DFT results

- Li10SiP2S12 [No. 1]: DFT-r2SCAN depth of the self-trapped hole's level 1.69 eV, hole self-trapping energy 0.62 eV
- Li2NiO3 [No. 12]: r2SCAN+U+rVV10 hole mass in the lightest direction 1.56 mₑ, hole mass in the heaviest direction 6.32 mₑ, distance from the holes' edge to the other spin's 0.00 eV, holes' distance to the next band at their edge 0.21 eV
- Zr2Ga3 [No. 43]: DFT-r2SCAN density 7.25 g/cm³, energy above competing phases -3 meV/atom, cohesive energy 4.66 eV/atom, states at Fermi level 0.46 per eV per atom
- Co2Ge [Pnma]: DFT-r2SCAN density 9.30 g/cm³, energy above competing phases 83 meV/atom, cohesive energy 4.41 eV/atom, states at Fermi level 0.58 per eV per atom; vs experiment: Co2Ge (hexagonal, P63/mmc): density 8.91 g/cm³ (theoretical)